First-principles data

TaCr2 [Fd-3m] / MN15-L / electronic density of states near the Fermi level (within about 0.4 eV) 0.931 states/eV per atom
triclinic ordered Sc3AsTe1.5Se0.5 [P-1], I-on-Te substitution (site 1 of 2), on 1 of 9 sublattice sites / BEEF-vdW / electronic density of states near the Fermi level (within about 0.4 eV) 0.554 states/eV per atom